First-principles data

When sodium hexafluoroplatinate(IV) (Na2PtF6) in #225 is calculated with r2SCAN meta-GGA (remark: doubtful), the harmonic mean of the directional hole effective masses is 3.306 m_e.